First-principles data

formula & space group & case & method & mean outward shift of the defect site's first shell of neighbours [Å] & largest shift of a host atom [Å] \\
\hline
ZrNI & R-3m & neutral Zr vacancy, 24-atom cell & r2SCAN+D3(BJ) & 0.193 & 0.210 \\
ordered Sn$_{0.5}$Si$_{0.5}$O$_2$ & P2, No. 3 & neutral oxygen vacancy defect (site 4 of 6), 36-atom cell & PBEsol & -0.296 & 0.447 \\
cubic sodium selenoantimonate & - & neutral sodium vacancy defect, 32-atom cell & PBEsol & 0.083 & 0.446 \\
AgCu$_3$As$_4$S$_4$ & Pm, No. 6 & neutral sulfur vacancy defect (site 2 of 4), 24-atom cell & PBEsol & 0.016 & 1.023 \\